DFT results

Crystal; Symmetry; Case; Method; Remark; Result
amorphous Al2O3 with 7.2 OH per nm²; -; "H2 adsorbed on a full inhibitor layer of (dimethylamino)trimethylsilane (bound by SiMe3(NMe2) + H* → SiC3H9* + C2H7N; 2.7 per nm²), 1.11 nm² cell"; transition-state theory on HSE06-D3(BJ)//r2SCAN+rVV10; "r2SCAN+rVV10 missed its lab check on layers' densities and losses; one patch of a glass that a learned potential made; the slab has a lower form"; "Arrhenius activation energy of molecular desorption (250 °C) 0.05 eV; log10 of the rate constant of molecular desorption in s⁻¹ (150 °C) 12.0; log10 of the rate constant of molecular desorption in s⁻¹ (250 °C) 12.1; log10 of the rate constant of molecular desorption in s⁻¹ (350 °C) 12.2; log10 of the rate constant of molecular desorption in s⁻¹ (450 °C) 12.2"
As dangling bond (backed by one As, one Ga and one In) with added F near the interface of Al2O3 on As-terminated In0.5Ga0.5As(001); -; site in In0.5Ga0.5As, distance to interface 2 = 1.3 Å, lower (001) face with As termination, next to Al2O3; HISS; "one site in one model; the site was built around H, so may be tight; a lower structure may be missing; a nearby site is lower; a lower state of another sort isn't counted; not checked against measurements"; binding energy (positive if bound) relative to a free F atom (charge 0 before and after) 3.97 eV
F at the Σ3 (112)[1-10] symmetric tilt grain boundary in bcc Mo; -; most stable site, one solute atom per 0.73 nm²; r2SCAN; -; "shortest F-Mo distance from the solute 2.09 Å; Bader charge of the F solute -0.83 e; Voronoi volume of the F solute 10.9 Å³"
gas-phase ion-pair dissociation e⁻ + NHBr2 → NBr2⁺ + H⁻ + e⁻; -; -; PBE0-D3(BJ)//ωB97X-D3(BJ); not checked against measurements; thermochemical threshold energy at 0 K 12.35 eV
gaseous MoCl3(NCMe)2; -; name: bis(acetonitrile)trichloromolybdenum; B2GP-PLYP-D3(BJ)//ωB97X-D3(BJ); -; electronic energy of the doublet relative to the quartet 0.11 eV
pristine TiN(100); -; "reaction [C2H3O2]* + Ru(chd)(CO)3 → [C2H3O2]Ru(chd)(CO)2* + CO (Ru(chd)(CO)3 = tricarbonyl(1,3-cyclohexadiene)ruthenium) at a full inhibitor layer of acetic acid (bound by AcOH → C2H3O2* + ½ H2; 5.6 per nm²), 1.78 nm² periodic slab model"; optB88-vdW//r2SCAN+rVV10; "not checked against measurements; from a constrained structure, not a true saddle"; transition-state energy (relative to the separated reactants) 3.59 eV
amorphous SiO2 with a surface OH concentration of 4.1 × 10¹⁴ cm⁻²; -; "etch step (*O)2SiF2 + FNO(g) → (*O)SiF3 + *ONO (FNO breaking the Si-O back bond; once the site has reacted with 1 HF), at the silicon atom that originally has 1.57 and 1.58 Å Si-F bonds and 1.60 and 1.61 Å Si-O bonds, losing the 1.61 Å bond, 1.45 nm² per cell"; RPBE//r2SCAN+rVV10; "r2SCAN+rVV10 missed its lab check on barriers; a lower path may exist; one patch of a glass that a learned potential made; one site of one small amorphous model; the surface is metastable, as it has a lower form"; "activation barrier (from the adsorbed state) 0.80 eV; transition-state energy (relative to the separated reactants) 0.66 eV; reverse barrier 0.78 eV"
the gas-phase dissociative ionization e⁻ + BMe2(OSiH3) → BMe(OSiH3) + CH3⁺ + 2 e⁻; -; -; r2SCAN-D4//ωB97X-D3(BJ); not checked against measurements; thermochemical threshold energy at 0 K 14.18 eV
InP(100)-(2×2), ending in P dimers with one H each; -; etch step *In + *PH + HF(g) + HF(g) → *In-F + *PH-H + HF(g) (HF splitting its H-F bond over In and PH, with a second HF as the proton's relay), in-plane supercell area: 1.39 nm2; r2SCAN+rVV10; -; "length of the new In-F bond in the product 2.16 Å; length of the new P-H bond in the product 1.42 Å"
N2H4/Rh(211); -; -; detailed balance with unit sticking on RPBE//rev-vdW-DF2; the same calculation in rev-vdW-DF2 missed its lab check on binding energies; "log10 of the desorption rate constant in s⁻¹ (200 °C) 7.8; log10 of the desorption rate constant in s⁻¹ (300 °C) 9.3; log10 of the desorption rate constant in s⁻¹ (400 °C) 10.4"
a-In–Ga–Zn–O with cation ratio In:Ga:Zn = 1:1:2; -; "Zn atom (bonded to 4 O; 3.43 Å from the defect) at an O vacancy holding one H (charge -1; as H on metal; the missing O was bonded to 2 Ga and 1 Zn; nearest metals In at 1.8 Å, Zn at 2.1 Å, Ga at 2.7 Å, In at 3.0 Å and Ga at 3.1 Å)"; r2SCAN; "such values missed their lab check; a learned potential made the glass; it may ionize in a larger cell; metals trap two of the electrons, and in HSE06 such forms are almost never as stable as charge +1; the sign means little, as η is near 1"; "quadrupole coupling C_Q of ⁶⁷Zn -15.9 MHz; field-gradient asymmetry η 0.94"
hydroxylated wurtzite ZnO(0001), with 5.6 bridging OH per nm²; -; reaction O-H* + GaMe3 → O-GaMe2* + CH4 (first ligand exchange), 1.08 nm² cell; r2SCAN+rVV10; "not checked against measurements; the polar slab has an unscreened field"; "reaction energy (from the separated reactants to the separated products) -2.05 eV; reaction energy (from the separated reactants to the adsorbed products, before desorption) -2.25 eV; desorption energy of the gaseous product 0.20 eV"
Co; Fm-3m; P on Co's site; PBEsol; the same calculation in RPBE missed its lab check; isotropic principal value of the elastic dipole (positive if it expands the crystal) -2.2 eV
pseudomorphic Ni on clean MgO(100); -; overlayer coverage Θ = 1 monolayer; r2SCAN+rVV10; -; "work function 4.53 eV; shortest distance from the first layer to substrate O 2.03 Å; Bader charge per atom of the first layer -0.08 e; magnitude of the top layer's Hirshfeld spin moment per atom 1.08 μB; top layer's d-band centre relative to the Fermi level -1.42 eV"
fluorosilicate glass (SiOF) with 7% F (modelled as Si36F8O68); -; one HCl molecule, at one cell's bottleneck, in a ring of 11 Si and 11 O atoms, centred 1.74 Å from the nearest atom of the undisturbed glass, closest contact H to O 1.82 Å; r2SCAN+rVV10; "not checked against measurements; the glass is a bond-switching model"; "barrier to permeation (highest point of the easiest path through the glass, relative to the free gas) 1.00 eV; barrier to diffusion (highest point of the easiest path through the glass, relative to the lowest site) 1.41 eV; zero-point correction to the barrier to permeation 0.07 eV"
organosilicate glass (SiCOH) with CH2 as a quarter of its bridges (modelled as Si32C16O48H32); -; reaction Si-O + HF → Si-F + H-O of one molecule with one Si-O bond, at one 1.62 Å bond picked as typical, with the attacked Si bonded to 4 O, and the leaving O to 2 Si at an angle of 144° to the bond, in the product; r2SCAN+rVV10; the glass is a bond-switching model; "Bader charge of the attacked Si 3.29 e; Bader charge of the leaving O -1.49 e; Bader charge of the molecule's F -0.86 e; Bader charge of the transferred H 0.67 e"
gas-phase reaction e + Si2HCl5 → SiHCl2⁺ + SiCl3 + 2e; -; parent molecule: pentachlorodisilane; B2GP-PLYP-D3(BJ)//ωB97X-D3(BJ); not checked against measurements; thermochemical threshold energy at 0 K 11.02 eV
ditantalum nitride; P-31m, #162; Cl_i diffusion, at rest Cl takes a site of N and pushes that atom out, at the highest saddle for diffusion within the (001) plane, Cl next to 6 Ta and 4 N; r2SCAN; -; "vibrational energy ħω of Cl in the fixed host (lower of two modes across the path) 44 meV; vibrational energy ħω of Cl in the fixed host (higher of two modes across the path) 59 meV"
Pt5P2; C2/c, #15; r²SCAN geometry, b < c < a setting; PBEsol + Boltzmann transport with a constant mean free path; "the same calculation in r2SCAN missed its lab check; a component's sign depends on the scattering that is assumed"; ordinary weak-field Hall coefficient at 295 K (negative if electron-like) (averaged over directions) 0.593 ×10⁻¹⁰ m³/C
H2O2 adsorbed on hydroxylated monoclinic ZrO2(-111), with 4.5 bridging OH per nm²; -; coverage 0.75 per nm², intact; ωB97M-V//r2SCAN+rVV10; "not checked against measurements; at best metastable, as a reacted form is lower in r2SCAN+rVV10; a bond of the surface opens"; adsorption energy (negative if bound) -1.32 eV
Ru substitution for Co at the Σ11 (113)[1-10] symmetric tilt GB in fluorite CoSi2; -; Co substitutional site, 2.0 Å off the boundary plane, 1 solute/0.94 nm²; r2SCAN; not checked against measurements; segregation energy from a substitutional site in bulk CoSi2 (negative if bound) -0.20 eV
amorphous In-Ga-Zn oxide (In:Ga:Zn = 2:1:1); -; O atom (neighbours Zn at 1.97 Å (which has 4 O), In at 2.13 Å (5 O), In at 2.19 Å (5 O), In at 2.22 Å (5 O)), defect-free, quenched sample 1; r2SCAN; "not checked against measurements; a learned potential made the glass"; initial-state O 1s binding-energy shift (relative to its element's mean in the defect-free film) 0.51 eV
V_O in amorphous In-Ga-Zn-O (In:Ga:Zn = 2:1:2 at. ratio); -; -; r2SCAN; "a learned potential made the glass; not checked against measurements; the RPA puts such levels lower in energy; leaves out sites that trap nothing; some of its traps are shallow in r2SCAN, and may ionise in a larger cell"; "standard deviation over sites of the transition level (+2/0) 0.39 eV; standard deviation over sites of the transition level (+2/0, after any downhill hop at each charge) 0.38 eV; standard deviation over sites of the transition level (+2/0, with both charges kept at one site) 0.28 eV"
gas-phase reaction TaO(NMe2)3 → Ta(O)H(NMe2)2 + MeN=CH2; -; -; ωB97M-V//PBE0-D3(BJ); not checked against measurements; "activation enthalpy at 298 K (one step) 193.5 kJ/mol; Gibbs energy of activation at 298 K and 1 bar (one step) 194 kJ/mol; Gibbs energy of activation at 500 K and 1 bar (one step) 194 kJ/mol; Gibbs energy of activation at 700 K and 1 bar (one step) 193 kJ/mol"
gas-phase dissociative ionization e⁻ + Si(vinyl)4 → Si(vinyl)3⁺ + C2H3 + 2 e⁻; -; -; B2GP-PLYP-D3(BJ)//ωB97X-D3(BJ); not checked against measurements; thermochemical threshold energy at 0 K 10.03 eV
reaction Ru(dmbd)(CO)3* → Ru(CO)3* + dmbd* on Ru(10-15); -; dmbd: 2,3-dimethylbutadiene; optB88-vdW//rev-vdW-DF2; this method puts whole depositions too far uphill; reaction energy (each species adsorbed separately) -1.81 eV
hydroxylated hexagonal La2O3(0001) (10.0 OH/nm²); -; (dimethylamino)trimethylsilane adsorbed, 1.20 nm² periodic slab model; transition-state theory on rev-vdW-DF2//r2SCAN+rVV10; "not checked against measurements; the slab has a lower form; the surface has many forms, and lower ones may exist"; "Arrhenius activation energy of molecular desorption (250 °C) 0.56 eV; log10 of the rate constant of molecular desorption in s⁻¹ (150 °C) 11.3; log10 of the rate constant of molecular desorption in s⁻¹ (250 °C) 12.6"
Y,Nb-codoped polar orthorhombic Hf0.5Zr0.5O2 (Pca2₁) with 12.5% Y and 12.5% Nb on the cation sites; -; stress-free, one SQS (Hf12Zr12Y4Nb4O64), homogeneous switching, polar layers become spacers and spacers become polar; PBEsol; "not checked against measurements; another path to the same state is lower"; switching barrier 73.8 meV per formula unit
organosilicate glass (SiCOH) with two methyl groups to three Si (modelled as Si27C18O45H54); -; reaction Si-CH3 + HBr → Si-Br + CH4 of one molecule with one Si-CH3 bond, at one 1.85 Å bond picked for a low transition state, with the attacked Si bonded to 3 O and 1 C, and the leaving C to 3 H and 1 Si at angles of 110°, 111° and 112° to the bond; r2SCAN+rVV10; "not checked against measurements; the glass is a bond-switching model"; energy of the molecule beside the bond before it reacts (relative to the free gas and the empty glass) -0.35 eV
gas-phase ion-pair formation e⁻ + InH2(SiMe3) → InH2⁻ + SiMe3⁺ + e⁻; -; -; ωB97M-V//ωB97X-D3(BJ); not checked against measurements; thermochemical threshold energy at 0 K 7.42 eV
antiphase boundary on (1 1 1) with displacement vector 1/2[1 -1 0] in L12 Al3Lu; -; -; r2SCAN + Landauer transport; this method missed its lab check on pure metals' clean boundaries; "specific resistance 1.26 fΩ m²; mean electron reflection probability 40.6 %; Landauer conductance per area 0.3229 ×10¹⁵ S/m²"
hydroxylated (001) surface of monoclinic HfO2 with 7.6 bridging OH groups per nm²; -; "Hf atom (in C6H16HfN2; bonded to 2 N, and to 3 O of the surface) of the adsorbed product of the step O-H* + O-Hf(NEtMe)3* → (O)2Hf(NEtMe)2* + HNEtMe (earlier: Hf(NEtMe)4 binds at O-H and loses NEtMe as HNEtMe), adsorbed at a surface density of 0.95 × 10¹⁴ per cm²"; PBEsol ΔSCF on r2SCAN+rVV10 geometries; "its lab check passed, but had no case like this; its calibration, in a metal, may not carry over; the product may have lower forms; less sure for a transition metal in a compound"; core-level Hf 4f7/2 binding energy (from the vacuum level of the adsorbate-free surface, calibrated to one measured line) 20.52 eV